Calculated properties

SiO2(101) (α-cristobalite, 4.9 single silanols/nm²), reaction O-SiCl3* + H2 → O-SiHCl2* + HCl (co-reactant's ligand exchange; following O-H* + SiCl4 → O-SiCl3* + HCl; the grafted Si is bonded to one O of the surface), simulation box cross-sectional area: 1.63 nm2 by HSE06-D3(BJ)//r2SCAN+rVV10 with a ωB97M-V cluster correction (remark: r2SCAN+rVV10 missed its lab check on barriers) → activation barrier (from the adsorbed state) 2.39 eV, transition-state energy (relative to the separated reactants) 2.31 eV, reverse barrier (from the adsorbed products) 1.66 eV, overall barrier (largest rise from any state to a later one, desorption included) 2.39 eV